First-principles data

compound	case	functional	remark	result
amorphous SiO₂ terminated with free OH groups at 1.4 per nm²	etch step (*O)3Si(OH) + HF(g) + NH3(g) → (*O)2SiF(OH) + *OH + NH3(g) (HF breaking the Si-O back bond, with NH3 as the proton's relay), initial d(Si-O) = 1.62, 1.63, 1.65, 1.66 Å at the reacting Si, 1.66 Å bond broken, cell area 1.45 nm²	r2SCAN+rVV10	not checked against measurements; one patch of a glass that a learned potential made; one site of one small amorphous model; the surface is metastable, as it has a lower form	E_coads (both molecules before reaction, negative when bound) -1.51 eV; ΔE (separated reactants → adsorbed products) -2.89 eV
hydroxylated α-Al2O3(0001), with 5.1 terminal OH and 5.1 bridging OH per nm²	etch step *Al + *OH + HCl(g) + H2O(g) → *Al-Cl + H2O(g) + H2O(g) (HCl turning OH into H2O, with H2O as the proton's relay), 1.37 nm² cell	RPBE//r2SCAN+rVV10	not checked against measurements	E_coads (both molecules before reaction, negative when bound) -0.13 eV; reaction energy from separated reactants to separated products -0.19 eV; ΔE_r for the most favorable site identified (isolated reactants → isolated products) -0.28 eV; ΔE (separated reactants → adsorbed products) -0.85 eV; ΔE for desorbing both volatile reaction products 0.66 eV
GaAs(110), with one OH on each top Ga and one H on each top As	etch step *Ga + *AsH + HCl(g) + H2O(g) → *Ga-Cl + *AsH-H + H2O(g) (HCl splitting its H-Cl bond over Ga and AsH, with H2O as the proton's relay), 1.35 nm² cell	HSE06-D3(BJ)//r2SCAN+rVV10	not checked against measurements; the surface is metastable, as it has a lower form	E_coads of both molecules before reaction (negative if bound) -1.12 eV; reaction energy from the separated reactants to the separated products -0.05 eV
Ge(111), with one H on each top Ge atom	etch step (*Ge)SiH(OH)2 + HF(g) + H2O(g) → *GeH + H2O(g) + SiHF(OH)2(g) (HF breaking the last Si-Ge back bond, with H2O as the proton's relay), 1.25 nm² cell	HSE06-D3(BJ)//r2SCAN+rVV10	not checked against measurements	E_coads (both molecules before reaction, negative when bound) -1.07 eV; reaction energy from separated reactants to separated products -0.99 eV; ΔE (separated reactants → adsorbed products) -1.69 eV; ΔE for desorbing both volatile reaction products 0.70 eV
hydrogen-passivated Si₀.₅Ge₀.₅(100)-2×1 surface with a single H bonded to every dimer atom	etch step (*Ge)(*Si)(*SiH)GeF + HF(g) + H2O(g) → (*Si)(*SiH)GeF2 + *GeH + H2O(g) (HF breaking the Ge-Ge back bond, with H2O as the proton's relay), Ge bound before reaction to one F (1.77 Å), two Si (2.40 and 2.47 Å) and another Ge (2.44 Å), of which the 2.44 Å bond breaks, 1.22 nm² in-plane cell	RPBE//r2SCAN+rVV10	not checked against measurements; one random arrangement of the alloy	E_coads (both molecules before reaction, negative when bound) -0.44 eV; reaction energy from separated reactants to separated products 0.56 eV; ΔE (separated reactants → adsorbed products) 0.53 eV; E_des of the gaseous product 0.02 eV
NH₂/NH-terminated β-Si₃N₄(0001) (6.0 NH₂/nm², 6.0 NH/nm²)	etch step (*N)2(*NH)Si(SH) + HF(g) + H2O(g) → (*N)2SiF(SH) + *NH2 + H2O(g) (HF breaking the Si-N back bond (to *NH), with H2O as the proton's relay), lateral cell size: 1.50 nm²	RPBE//r2SCAN+rVV10	not checked against measurements; a proton is already shared or passed in the adsorbed state	E_coads (both molecules before reaction, negative when bound) -0.70 eV
Si(111), with one OH on each top Si atom	etch step (*Si)3Si(OH) + HF(g) + HF(g) → (*Si)2SiF(OH) + *SiH + HF(g) (HF breaking the Si-Si back bond, with a second HF as the proton's relay), 1.15 nm² cell	HSE06-D3(BJ)//r2SCAN+rVV10 with a CCSD(T) cluster correction	not checked against measurements	E_coads (both molecules before reaction, negative when bound) -1.41 eV; reaction energy from separated reactants to separated products -0.51 eV; ΔE (separated reactants → adsorbed products) -0.92 eV
amorphous Si₂N₂O terminated with 1.7 NH₂, 3.4 OH and 3.4 NH groups per nm²	etch step (*N)(*O)2SiF + HF(g) + HF(g) → (*N)(*O)SiF2 + *OH + HF(g) (HF breaking the Si-O back bond, with a second HF as the proton's relay), bond cleavage at the Si initially bound to F (1.59 Å), O (1.62 Å), O (1.62 Å) and N (1.70 Å), the broken bond being 1.62 Å long, 1.18 nm² cell	HSE06-D3(BJ)//r2SCAN+rVV10	not checked against measurements; one patch of a glass that a learned potential made; one site of one small amorphous model; the surface is metastable, as it has a lower form	E_coads (both molecules before reaction, negative when bound) -1.41 eV
HfO₂(001) in the monoclinic phase, hydroxylated with 7.6 bridge-site OH per nm²	etch step *Hf + *OH + HF(g) + HF(g) → *Hf-F + HF(g) + H2O(g) (HF turning OH into H2O, with a second HF as the proton's relay), in-plane supercell area: 1.06 nm2	ωB97M-V//r2SCAN+rVV10	not checked against measurements	E_coads of both molecules before reaction (negative if bound) -1.27 eV; reaction energy from the separated reactants to the separated products 0.26 eV; E_rxn at the best site found, isolated reactants to isolated products -0.44 eV; ΔE_rxn (separated reactants → adsorbed products, before desorption) -1.69 eV
hydroxylated monoclinic ZrO₂ (-111) surface with terminal OH, bridging OH and H₂O at 2.3, 2.3 and 2.3 nm⁻²	etch step *Zr + *OH + HCl(g) + H2O(g) → *Zr-Cl + H2O(g) + H2O(g) (HCl turning OH into H2O, with H2O as the proton's relay), lateral cell size: 1.33 nm²	HSE06-D3(BJ)//r2SCAN+rVV10	not checked against measurements	E_coads (both molecules before reaction, negative when bound) -1.35 eV; reaction energy from separated reactants to separated products -0.55 eV; ΔE_r for the most favorable site identified (isolated reactants → isolated products) -0.61 eV; ΔE (separated reactants → adsorbed products) -2.09 eV; ΔE for desorbing both volatile reaction products 1.54 eV
(0001) surface of GaN with three quarters of the topmost gallium atoms capped by OH and the remainder by H₂O	etch step *Ga + *OH + HF(g) + NH3(g) → *Ga-F + H2O(g) + NH3(g) (HF turning OH into H2O, with NH3 as the proton's relay), in-plane supercell area: 1.05 nm2	HSE06-D3(BJ)//r2SCAN+rVV10	not checked against measurements; the polar slab has an unscreened field; the surface is metastable, as it has a lower form	E_coads of both molecules before reaction (negative if bound) -1.17 eV; reaction energy from the separated reactants to the separated products -0.25 eV; E_rxn at the best site found, isolated reactants to isolated products -0.32 eV; ΔE_rxn (separated reactants → adsorbed products, before desorption) -1.13 eV; energy change on desorption of both gaseous products 0.88 eV